Computed values

crystal; symmetry; system; theory; remark; result; measured
AlAuO6Zr2; No. 25; under 5 GPa; HSE06@PBE; -; computed minimum vertical band gap 2.100 eV; -
SbScSe2Te; No. 160; -; PBE+D3(BJ); -; mean atomic volume 26.2 Å^3/atom; -
Ge3C; P3m1; at 12 GPa; LDA; -; N(E) within ~0.2 eV of EF 0.205 states/eV per atom; -
CInSSc; No. 156; -; HSE03; -; computed band gap Eg 1.44 eV; -
As6Ga5In; No. 146; -; PBEsol+D3; doubtful: the gap is so narrow that the bands may be inverted; conduction-band effective mass 0.02 mₑ; -
AgCuO; No. 67; [001] axis strained uniaxially by +2.4%; rSCAN; -; computed band gap Eg 0.46 eV; -
MoVS2Se2; P-6m2; -; PBE+D3(BJ); -; "N(E) within ~0.2 eV of EF 0.426 states/eV per atom; spin polarization ratio near the Fermi energy -44.62 %; highest spin magnetic moment among all atomic sites 0.629 Bohr magnetons"; -
SSe2TeZn4; No. 25; [100] axis strained uniaxially by +1%; HSE03; -; computed minimum vertical band gap 1.943 eV; -
NiPd; No. 123; ordered P4/mmm structure with 22% unlike-atom pairs; PBEsol; -; "lattice parameter a 2.654 Å; unit cell dimension c 10.69 Å; crystal density 10.93 g/cm3; average nearest-neighbour interatomic distance 2.513 Å"; -
CuGaS2; No. 156; under biaxial strain of -1.5% in the (0001) plane; PBE; -; "N(E) within ~0.2 eV of EF 0.126 states/eV per atom; average in-plane normal stress (+ tensile, − compressive) -2.126 GPa"; -
Sc3Ni4Ge2Si2; Immm; -; PBE; -; magnetic moment 0.00 Bohr magnetons per atom; -
anatase TiO2; I41/amd; -; SCAN; -; conduction-band effective mass 0.62 mₑ; electron mass = 1 m_e (anatase, approximate)